[r2SCAN+D4] Hg2NBr in P63/mmc: cell volume per atom = 26.4 Å3/atom
[HSEsol] NaAgCl4 in I4/mcm: E_f = -0.81 eV per atom
[r2SCAN+U] LiMgFeF6 in Cmm2: net magnetization = 0.00 μ_B/atom
[DFT (PBE)] tetragonal BrGdO: cell volume per atom = 23.8 Å3/atom